With r2SCAN+rVV10, we obtain for Ba₈Se₃S₄ (space group C2/m) a bulk modulus of 38 GPa. With r2SCAN+rVV10, we obtain for Ba₂Ni₂Ge (barium nickel germanide) (space group R-3m) a hyperbolic bandwidth of 0.00 eV and an average interband ε₂ between 800 and 2500 nm of 18. Calculations on La₄SnBi₂Se (lanthanum tin bismuth selenide) (space group P2/m) with r2SCAN+rVV10 yield a real part of the dielectric constant at a wavelength of 633 nm of 6.9 and an ε″(633 nm) of 8.8. With r2SCAN, we obtain for intermetallic Ta₅Ru₆Cu (space group Immm) a copper electric field gradient (Vzz) of -0.36 ×10²¹ V/m², a (Vxx − Vyy)/Vzz at the Cu site of 0.48, a size of the Cu NMR quadrupolar coupling CQ of 1.90 MHz and a highest-frequency Cu NQR line of 0.983 MHz. Calculations on LaSe₂Br₂ (space group P-1) with r2SCAN+rVV10 yield an effective electron mass m*e (∥ [011]) of 0.19 m_0 and an effective mass of electrons at an angle of 10° to [110] of 9.3 m_0. Calculations on MgAg2Zn2 (space group P4/mbm) with r2SCAN yield an intraband plasma frequency of 6.05 eV, a r.m.s. Fermi speed of 11.2 ×10⁵ m/s, a bulk resistivity × electron mean free path of 16.1 ×10⁻¹⁶ Ω m², a minimum plasma frequency of 5.86 eV, a highest plasma frequency ωp in any direction of 6.41 eV and a product of resistivity and electron mean free path along the most favourable axis of 14.3 ×10⁻¹⁶ Ω m². With r2SCAN+U+rVV10, we obtain for Cs₆Fe₂O₅ (cesium iron oxide) (space group Cm) a Bader partial charge averaged over Cs sites of 0.77 e, a Bader partial charge averaged over Fe sites of 1.14 e and a Bader partial charge averaged over O sites of -1.38 e. With r2SCAN+rVV10, we obtain for C₁₀H₈Br₂HgN₂S₂ (space group C2/c) a ΔE_hull of 273 meV atom⁻¹, a cohesive energy Ec of 4.64 eV atom⁻¹, a D_calc of 2.71 g/cm^3 and a ΔEf with SOC of -0.034 eV atom⁻¹. With r2SCAN+rVV10, we obtain for GeBSe₄ (space group I4₁/a) a germanium 4s density of states at the Fermi energy per eV per germanium atom of 0.002, a germanium 4p density of states at the Fermi energy per eV per germanium atom of 0.011, a boron 2p density of states at the Fermi energy per eV per boron atom of 0.006 and a selenium 4p density of states at the Fermi energy per eV per selenium atom of 0.58. Calculations on intermetallic PdAu₈Sn₂ (space group Immm) with HSE06 yield a calculated Eg of 0.00 eV. Calculations on intermetallic CaMgZn (space group Pbcm) with r2SCAN yield a size of the Mg NMR quadrupolar coupling CQ of 4.52 MHz, a highest-frequency Mg NQR line of 1.30 MHz, a zinc electric field gradient (Vzz) of -2.83 ×10²¹ V/m², a (Vxx − Vyy)/Vzz at the Zn site of 0.05, a size of the Zn NMR quadrupolar coupling CQ of 8.35 MHz and a highest-frequency Zn NQR line of 2.50 MHz. Calculations on intermetallic La₂PtCu₃Sn₄ (space group P-4m2) with r2SCAN yield a Bader partial charge averaged over La sites of 1.55 e, a Bader partial charge averaged over Pt sites of -1.31 e, a Bader partial charge averaged over Cu sites of -0.41 e and a Bader partial charge averaged over Sn sites of -0.14 e. Calculations on KNaFe₂I₈ (potassium sodium iron iodide) (space group C2/m) with r2SCAN+U+rVV10 yield a Bader partial charge averaged over K sites of 0.85 e, a Bader partial charge averaged over Na sites of 0.86 e, a Bader partial charge averaged over Fe sites of 1.16 e and a Bader partial charge averaged over I sites of -0.51 e. With r2SCAN, we obtain for Ni14GaGe (space group P4/mmm) a dNN(Ni–Ni) of 2.45 Å, a minimum nickel–gallium bond distance d_min of 2.49 Å and a minimum nickel–germanium bond distance d_min of 2.49 Å. With r2SCAN, we obtain for Y3Mg3PtAu2 (space group P-62m) a 4d orbital population per Y atom (occupied states) of 2.2, an occupied Y 4d band center relative to the Fermi level of -2.15 eV, a 5d orbital population per Pt atom (occupied states) of 9.3, an occupied Pt 5d band center relative to the Fermi level of -3.47 eV, a 5d orbital population per Au atom (occupied states) of 9.6 and an occupied Au 5d band center relative to the Fermi level of -5.21 eV. With r2SCAN, we obtain for Pd₉AgSb₂ (palladium silver antimonide) (space group P4/mmm) an interband contribution to ε2 at 0.5 eV of 65, an interband contribution to ε2 at 0.75 eV of 56, an interband contribution to ε2 at 1 eV of 65, an interband contribution to ε2 at 1.25 eV of 58, an interband contribution to ε2 at 1.5 eV of 42 and an interband contribution to ε2 at 2 eV of 26. Calculations on intermetallic V₅Pd (space group Cmmm) with r2SCAN yield a DOS at the Fermi level of 0.82 per eV per atom. With r2SCAN, we obtain for Sc₂MgHfP₄ (scandium magnesium hafnium phosphide) (space group P2/m) a color coordinate L* of 72, a color coordinate a* of -4, a CIELAB b* (+ yellow, − blue) of 4 and a CIE 1976 a,b chroma of 6. With r2SCAN, we obtain for BaPdPt2 (space group R-3m) a ΔEf of -0.69 eV atom⁻¹. Calculations on intermetallic CrFeCo₆ (space group P-6m2) with r2SCAN yield an average volume per atom of 11.0 Å³ per atom. Calculations on CaYPdAu (space group Amm2) with r2SCAN yield a minimum palladium–gold bond distance d_min of 2.88 Å, a minimum calcium–palladium bond distance d_min of 2.97 Å and a minimum yttrium–palladium bond distance d_min of 3.01 Å. With r2SCAN+rVV10, we obtain for C7H6N2S (space group P21/m) a minimum hydrogen–nitrogen bond distance d_min of 1.02 Å, a minimum carbon–hydrogen bond distance d_min of 1.08 Å, a minimum carbon–nitrogen bond distance d_min of 1.36 Å and a minimum carbon–sulfur bond distance d_min of 1.69 Å. Calculations on Ni4AuGa (space group C2/m) with r2SCAN yield a magnetic moment on the gold atom of 0.04 μB. Calculations on Cd₇P₁₀ (cadmium phosphide) (space group Fdd2) with HSE06 yield a calculated minimum vertical gap between the valence and conduction bands of 1.85 eV and a calculated energy gap including spin-orbit interaction of 1.76 eV.